| Crystal | Symmetry | Case | Method | Ionization energy [eV] |
|---|---|---|---|---|
| YScAlN3(11-20) surface | P3m1 | d_slab = 9.5 Å | hybrid DFT (HSE06) | 3.75 |